Relaxed structures from a DFT study of the ligand transfer F* + GeCl4 → Cl* + GeFCl3, which hands Cl to a top In atom (originally bonded to 6 F) on InF3(01-12)

They can include metastable forms and reference structures, such as a clean host or a free molecule. Learned potentials proposed many of the starting structures, and made any amorphous part.

A slab (Cl4F72GeIn24), relaxed in r2SCAN+rVV10 with the first 24 atoms held:
101
Lattice="11.4597 0 0 5.7299 10.2496 0 0 0 27.5" pbc="T T F"
F 4.925 1.24 6.003
F 10.655 1.24 6.003
F 7.801 6.435 6
F 13.531 6.436 6
F 10.554 8.828 6.565
F 16.284 8.828 6.565
F 7.689 9.105 6.56
F 13.419 9.105 6.56
F 5.389 3.709 6.727
F 11.118 3.709 6.727
F 2.524 3.971 6.723
F 8.254 3.971 6.723
In 0.406 0.037 7.272
In 6.136 0.037 7.272
F 1.966 1.437 7.312
F 7.696 1.437 7.312
In 3.796 2.465 7.317
In 9.526 2.465 7.317
In 6.662 5.218 7.319
In 12.392 5.218 7.319
F 4.825 6.239 7.313
F 10.555 6.239 7.314
In 9 7.645 7.278
In 14.73 7.645 7.277
F 4.729 0.995 8.481
F 10.452 0.993 8.481
F 7.57 6.707 8.468
F 13.292 6.712 8.466
F 9.625 8.355 9.137
F 15.361 8.372 9.123
F 6.767 9.581 9.127
F 12.49 9.57 9.119
F 3.695 3.336 9.202
F 9.481 3.366 9.188
F 6.624 4.298 9.183
F 12.34 4.301 9.191
F 11.559 6.734 10.527
F 5.845 6.764 10.512
F 3.008 0.873 10.591
F 8.73 0.878 10.593
F 8.805 5.895 10.642
F 14.531 5.906 10.617
F 5.953 1.764 10.694
F 11.702 1.753 10.685
In 4.085 2.563 11.106
In 9.838 2.56 11.077
In 6.942 5.1 11.092
In 12.688 5.098 11.092
In 9.795 7.643 11.108
In 15.528 7.655 11.088
In 6.953 10.233 11.111
In 12.664 10.237 11.091
F 7.953 8.475 11.533
F 13.661 8.461 11.468
F 8.065 3.448 11.646
F 5.087 4.306 11.559
F 10.866 9.345 11.587
F 16.61 9.354 11.58
F 2.305 3.44 11.725
F 10.897 4.231 11.686
F 4.284 1.77 13.027
F 10.03 1.769 13.011
F 7.223 5.946 12.982
F 13.007 5.914 12.993
F 4.442 6.925 13.007
F 10.17 6.895 13.027
F 7.085 0.616 13.07
F 1.432 0.653 13.084
F 6.361 3.477 13.672
F 14.875 9.264 13.706
F 9.154 9.188 13.898
F 12.041 3.525 14.122
F 3.57 4.177 14.538
F 9.013 4.02 14.616
In 4.895 2.585 14.844
In 7.18 5.011 14.836
In 10.422 2.524 14.884
In 13.168 5.087 14.878
In 4.421 7.846 14.877
F 12.002 8.595 14.871
F 6.245 8.824 14.859
In 13.403 10.123 14.923
In 2.008 0.031 14.985
In 10.129 7.648 14.96
F 3.182 1.651 15.542
F 11.368 6.046 15.463
F 5.649 6.295 15.478
F 8.486 6.462 15.494
F 14.282 6.677 15.498
F 6.02 0.983 15.566
F 11.803 1.146 15.623
F 8.796 1.478 15.585
F 6.095 3.754 16.143
F 14.768 9.101 16.19
F 13.1 4.048 16.675
F 10.737 3.483 16.778
Cl 9.083 9.07 16.788
Ge 11.883 3.697 18.195
Cl 1.761 2.107 18.655
Cl 12.258 5.711 18.769
Cl 10.257 3.213 19.536

A slab (Cl4F72GeIn24), relaxed in r2SCAN+rVV10 with the first 24 atoms held:
101
Lattice="11.4597 0 0 5.7299 10.2496 0 0 0 27.5" pbc="T T F"
F 4.925 1.24 6.003
F 10.655 1.24 6.003
F 7.801 6.435 6
F 13.531 6.436 6
F 10.554 8.828 6.565
F 16.284 8.828 6.565
F 7.689 9.105 6.56
F 13.419 9.105 6.56
F 5.389 3.709 6.727
F 11.118 3.709 6.727
F 2.524 3.971 6.723
F 8.254 3.971 6.723
In 0.406 0.037 7.272
In 6.136 0.037 7.272
F 1.966 1.437 7.312
F 7.696 1.437 7.312
In 3.796 2.465 7.317
In 9.526 2.465 7.317
In 6.662 5.218 7.319
In 12.392 5.218 7.319
F 4.825 6.239 7.313
F 10.555 6.239 7.314
In 9 7.645 7.278
In 14.73 7.645 7.277
F 4.727 0.993 8.483
F 10.465 1 8.485
F 7.552 6.722 8.463
F 13.29 6.714 8.462
F 15.345 8.349 9.145
F 9.628 8.378 9.122
F 6.776 9.593 9.129
F 12.493 9.566 9.119
F 9.455 3.343 9.197
F 3.716 3.351 9.192
F 6.612 4.301 9.181
F 12.349 4.309 9.191
F 11.585 6.776 10.52
F 3.003 0.882 10.612
F 8.735 0.88 10.592
F 8.795 5.922 10.604
F 14.516 5.927 10.643
F 5.839 6.782 10.551
F 5.959 1.771 10.684
F 11.695 1.767 10.733
In 4.097 2.574 11.091
In 9.825 2.564 11.104
In 6.945 5.112 11.077
In 12.672 5.109 11.102
In 9.803 7.655 11.082
In 15.518 7.662 11.135
In 6.947 10.237 11.116
In 12.666 10.242 11.084
F 7.959 8.481 11.524
F 13.665 8.493 11.543
F 5.098 4.311 11.578
F 10.825 4.307 11.586
F 10.863 9.365 11.584
F 16.594 9.374 11.564
F 2.323 3.458 11.681
F 8.051 3.461 11.659
F 7.136 0.681 13.042
F 4.266 1.802 13.029
F 7.261 5.891 12.981
F 12.974 5.896 13.021
F 10.183 6.892 12.989
F 1.36 0.593 13.12
F 9.967 1.857 13.073
F 4.38 6.938 13.066
F 6.359 3.441 13.7
F 12.065 3.457 13.742
F 14.994 9.291 13.794
F 9.137 9.213 13.857
F 11.987 8.703 14.712
F 3.393 4.027 14.777
In 7.235 4.959 14.836
In 4.875 2.551 14.865
In 10.604 2.559 14.925
F 9.104 4.013 14.909
In 12.981 4.96 14.873
In 10.155 7.709 14.892
In 13.458 10.194 14.882
In 15.791 7.755 15.003
F 6.194 8.711 14.967
In 7.69 10.176 14.996
F 5.576 6.11 15.377
F 8.47 6.529 15.357
F 11.376 6.174 15.5
F 14.205 6.483 15.539
F 6.085 1.015 15.59
F 8.991 1.439 15.626
F 3.211 1.51 15.566
F 11.822 1.056 15.688
F 6.121 3.692 16.157
F 11.868 3.727 16.205
F 14.512 8.991 16.218
Cl 9.091 9.01 16.793
F 4.915 7.622 17.376
Cl 3.855 4.783 18.123
Cl 7.263 5.765 18.198
Ge 5.251 6.31 18.463
Cl 4.979 7.153 20.369
